Calculated properties

crystal	space group	system	theory	remark	result
otherwise clean Si(001)-2×1 with one As atom substituted at the nearest equivalent top-layer site that is not bonded to the site	-	reaction Cl* + H* → HCl(g) (recombinative desorption) at the two atoms of one dimer (Si-Cl and Si-H), 2.36 nm² cell	rev-vdW-DF2//r2SCAN+rVV10	not checked against measurements	energy of reaction to the separated products 2.69 eV; reaction energy to the adsorbed products, before desorption 2.47 eV; energy of desorption of the gaseous product 0.22 eV
W (110), bare	-	reaction Mo(PhEt)2 → C16H19Mo* + H* (by C-H scission; Mo(PhEt)2 = bis(ethylbenzene)molybdenum) at a full inhibitor layer of pyridine (bound by pyridine → C5H4N* + ½ H2; 4.7 per nm²), less one molecule per cell,, 1.48 nm² cell	optB88-vdW//r2SCAN+rVV10	not checked against measurements; a spectator ligand has slipped on or left its metal; other bonds change too; the inhibitors move aside, over an unknown barrier	energy barrier with respect to the adsorbed state 1.36 eV
reaction Al(CH3)2Cl* + CuI* → Al(CH3)2ClI* + Cu* on the Al-terminated θ-CuAl2(001) surface	-	-	harmonic transition-state theory on RPBE//rev-vdW-DF2	only an estimate, as no saddle converged	log10 of the forward rate constant in s⁻¹ at 200 °C, per site at unit coverages 2.6; log10 of the forward rate constant in s⁻¹ at 300 °C, per site at unit coverages 4.1; log10 of the forward rate constant in s⁻¹ at 400 °C, per site at unit coverages 5.1
gaseous Mo(PhEt)(CO)3⁺	-	doublet, cation of: tricarbonyl(ethylbenzene)molybdenum	ωB97X-D3(BJ)	-	Hirshfeld spin population per carbonyl ligand (minimum value) 0.04; maximum Hirshfeld spin on an individual carbonyl ligand 0.10
Al(CH3)2Cl* → Al(CH3)Cl* + CH3* on Al-terminated γ-TiAl(110)	-	-	optB88-vdW//rev-vdW-DF2	the same calculation in rev-vdW-DF2 missed its lab check	forward activation barrier from the adsorbed reactant 0.08 eV; transition-state energy referenced to the vapor-phase reactant -1.21 eV
the aqueous oxidation of the Si-C bond of Si(OH)3-CH2SiH3 (a cluster model of SiC or SiCO) by H2SO5	-	3 further explicit waters, etchant at 1 mol/L, its parts already together, multistep oxidation	LC-ωPBE-D3(BJ)/SMD//B3LYP-D4	this method missed its lab check; the change with temperature is unreliable	log10(k_Eyring/s⁻¹) per bond at 80 °C with 1 mol/L pre-associated etchant -13.5; log10(k_Eyring/s⁻¹) per bond at 130 °C with 1 mol/L pre-associated etchant -11.5
copper	Fm-3m, no. 225	diffusion of interstitial F, at the highest saddle for diffusion in three dimensions, F next to 4 Cu	DFT-r2SCAN	rough, from a coarse k-mesh	Ω_rel 16.7 Å3
diamond cubic silicon	-	Y interstitial defect, charge +2, spin 1/2, about C3v symmetry, nucleus: Si with 4 Si at 2.35 to 2.36 Å, 4.55 Å from the atom with the most spin, mean of 3 alike	DD-PBE0 on HSE06 geometries	-	net spin within the atom's Voronoi cell 0.005 electrons
aqueous [Ti(OH)4(H2O)]⁻	-	trigonal bipyramidal, doublet	ωB97M-V/SMD//B3LYP-D4 with no outer waters	-	smallest WBI between Ti and coordinated OH⁻ 0.62; maximum Ti–OH Wiberg bond index 0.68; Wiberg bond index between titanium and the aqua ligand 0.22
Co (0001), bare	-	reaction Ru(EtCp)2 → Ru(EtCp)* + EtCp* (Ru(EtCp)2 = bis(ethylcyclopentadienyl)ruthenium) at a full inhibitor layer of butanethiol (bound by BuSH → C4H9S* + ½ H2; 6.1 per nm²), less one molecule per cell,, 1.47 nm² cell, gas at 10 Pa	transition-state theory on optB88-vdW//r2SCAN+rVV10	not checked against measurements; a structure isn't fully relaxed; a surface atom is drawn up, over an unknown barrier; an inhibitor lifts off the surface, over an unknown barrier; from a constrained structure, not a true saddle; includes a rearrangement of the surface; the final products' energy is unknown; the inhibitors move aside, over an unknown barrier; with estimated vibrations	log10(net TOF / s⁻¹) at 150 °C, without competing reactions -50.8; log10(net TOF / s⁻¹) at 250 °C, without competing reactions -41.3; log10(net TOF / s⁻¹) at 350 °C, without competing reactions -34.9
polar orthorhombic (Pca21) Hf0.5Zr0.5O2 with Al on 3.12% of the cation sites and F on 1.56% of the anion sites	-	stress-free, one quasi-random Zr16Hf15AlO63F cell, single domain, axis 1 the long one and 3 along the polarization as counted from fluorite	DFT (LDA)	not checked against measurements	elastic tensor component C11 395 GPa; elastic tensor component C22 398 GPa; elastic tensor component C33 387 GPa; elastic tensor component C23 136 GPa; elastic tensor component C13 124 GPa; elastic tensor component C12 158 GPa
freestanding (001)-oriented HfO2 thin film 6 cation layers thick, cut from the ferroelectric orthorhombic Pca2_1 phase	-	polar axis c, with 2 HF taken up on each face per 26 Å² cell, faces named by its polarization as cut	HSE06 on r2SCAN+rVV10 geometries	not checked against measurements; the film left that phase as it relaxed, and what it became depends on the search; sensitive to the arrangement of H	E_vac(P+ face) − E_vac(P− face) 0.36 eV
D022 vanadium trialuminide	-	r2SCAN structure	LAK	-	ballistic conductance per unit area across the (001) plane 0.0979 ×10¹⁵ S/m²; ballistic conductance per unit area across the (100) plane 0.0686 ×10¹⁵ S/m²; ballistic conductance per unit area across the (110) plane 0.0650 ×10¹⁵ S/m²; ballistic conductance per unit area across the (101) plane 0.0764 ×10¹⁵ S/m²; ballistic conductance per unit area across the (111) plane 0.0709 ×10¹⁵ S/m²
InGaZnO4 in a low-density amorphous state at 5.24 g/cm³	-	Zn atom (bonded to 4 O; 3.72 Å from the defect) at an O vacancy (charge 0; the missing O was bonded to 1 Ga and 2 Zn; nearest metals Ga at 1.6 Å, Zn at 1.7 Å, Zn at 2.1 Å, Zn at 2.9 Å and Ga at 3.0 Å)	DFT-r2SCAN	such values missed their lab check; a learned potential made the glass; includes a lasting rearrangement of the glass	QCC C_Q for Zn-67 24.1 MHz; η (EFG) 0.58
the reaction Al(C2H5)2(dmap)* → Al(C2H5)(dmap)* + C2H5* on Al/Ni-terminated NiAl(110)	-	dmap: 1-dimethylamino-2-propoxide	optB88-vdW//rev-vdW-DF2	this method puts whole depositions too far uphill	reaction energy with each species adsorbed separately 0.01 eV
SnO2 (P42/mnm) heavily doped with Se to 1.1×10²¹ cm⁻³ (2.08% substitution of O)	-	periodic array of neutral dopants, at the undoped r2SCAN lattice, a competing form, site symmetry mm2	DFT-r2SCAN	not checked against measurements	energy relative to the preferred form with site symmetry m 0.23 eV; ⟨dNN⟩ around Se 2.364 angstrom; smallest first-neighbour distance around selenium 2.337 angstrom; longest Se nearest-neighbor bond length 2.377 angstrom; Se offset from the regular lattice position 0.10 angstrom
ZrO2:Sn (polar orthorhombic, Pca2_1) with Sn on 6.25% of cation sites and 1.56% of O sites vacant, the vacancies uncompensated	-	stress-free, one quasi-random Zr30Sn2O63 cell, uniform polarization reversal through the tetragonal structure	DFT-r2SCAN	not checked against measurements	ferroelectric switching barrier 37.6 meV per formula unit; energy difference between the reversed and initial states at fixed dopant positions 26.7 meV per formula unit; spontaneous polarisation along c, taken as half the switched charge 44.8 μC cm⁻²
interstitial H in amorphous In-Ga-Zn oxide (In:Ga:Zn = 2:3:1)	-	charge +1, as a hydroxyl whose O is bonded to Ga at 1.83 Å, Ga at 2.13 Å, with the next O 1.59 Å from H	DFT-r2SCAN	a learned potential made the glass; this method's wavenumbers just missed their lab check	O-H stretching vibration wavenumber without anharmonic correction 2980 cm^-1; O-H bond length 1.000 angstrom; H Bader charge 0.62 e
adsorbed Rh(C2H5)(PF3)2 on Rh(111)	-	-	rev-vdW-DF2	this method missed its lab check; some starts fell apart, so it may be short-lived	formation energy E_f with respect to solid rhodium and gaseous CH4, HF, PH3 and H2 -3.88 eV
CHC adsorbed on Ru(0001) precovered with 7.9 CO per nm²	-	1.02 nm² cell	rev-vdW-DF2	-	shortest C-Ru distance (adsorbate C, surface Ru) 1.99 angstrom; C–C bond length in the adsorbate 1.39 angstrom; C–H bond distance in the adsorbate 1.10 angstrom
the reaction O2* → 2 O* on Ir(111) precovered with 2.9 PF3 per nm²	-	1.03 nm² cell	harmonic transition-state theory on optB88-vdW//rev-vdW-DF2	the same calculation in rev-vdW-DF2 missed its lab check on clean surfaces' barriers	log10 of the forward rate constant in s⁻¹ at 200 °C 12.1; log10 of the forward rate constant in s⁻¹ at 300 °C 12.3; log10 of the forward rate constant in s⁻¹ at 400 °C 12.4; log10 of the reverse rate coefficient in s⁻¹ per surface site at 300 °C, for unit coverages of the reacting species -7.1
amorphous Ga-Zn oxide (Ga:Zn = 5:1)	-	Ga atom (bonded to 4 O; to 5 O without the defect; 2.54 Å from the defect) at an O vacancy (charge +2; the missing O was bonded to 3 Ga and 1 Zn; nearest metals Ga at 1.9 Å, Zn at 2.4 Å, Ga at 2.4 Å, Ga at 2.5 Å and Ga at 3.2 Å)	DFT-r2SCAN	not checked against measurements; a learned potential made the glass; without the cell's charged background, about 0.2 eV higher per unit of positive charge; with the core hole its sign may differ	Ga 1s binding energy shift without final-state effects, relative to the Ga average in the defect-free film 0.91 eV; initial-state contribution to the Ga 1s binding energy shift, referenced to the same atom with no defect present 0.39 eV
a single Cu adatom at an A step (with a square microfacet) of Al(111)	-	-	transition-state theory on r2SCAN+rVV10	this method missed its lab check on barriers; only a scale, as the barrier is under 3 kT	rate constant k(25 °C) per path for terrace hops 4.7e+11 s⁻¹; rate constant k(100 °C) per path for terrace hops 6.6e+11 s⁻¹; rate constant k(250 °C) per path for terrace hops 9.7e+11 s⁻¹; rate constant k(400 °C) per path for terrace hops 1.2e+12 s⁻¹
aqueous cleavage of the Ge-Ge bond of GeH2(GeH3)-GeH3 (a cluster model of germanium) by F⁻ with NH4⁺	-	3 further explicit waters, etchant at 1 mol/L, its parts already together, direct path with no adduct	ωB97M-V/SMD//B3LYP-D4	this method missed its lab check; no saddle was found, so a constrained structure stands in for it	electronic energy of the first transition state relative to the separated reactants (Ge-F forms and Ge-Ge breaks) 91.4 kJ/mol; relative electronic energy of TS2 (Ge–O bond forming, separated reactants = 0) 93.5 kJ mol⁻¹